DFT results

crystal & space group & system & functional & remark & on-site force constant along the stiffest axis (all other atoms fixed) [eV/Å²] & self-force constant along the middle principal axis with the rest of the lattice frozen [eV/Å²] & lowest eigenvalue of the single-atom Hessian (all other atoms frozen) [eV/Å²] \\
\hline
β-Ga2O3 & C2/m & Li on Ga's site next to interstitial H, charge 0, at a 4-fold site of Ga, C1 symmetry, atom: the defect's Li, with 4 O and 1 H as neighbours & r²SCAN & a nearby empty level may soften the modes too much & 9.75 & 6.58 & 4.35 \\